Calculated properties

* monoclinic SnWMoS6 [Cm, #8]: r2SCAN+D3(BJ) cell length a 15.81 angstrom, lattice constant b 3.292 angstrom, unit-cell parameter c 7.181 angstrom, volumetric mass density 5.556 g/cm³, avg. NN distance r_NN 2.433 angstrom, β (conventional cell) 109.1 deg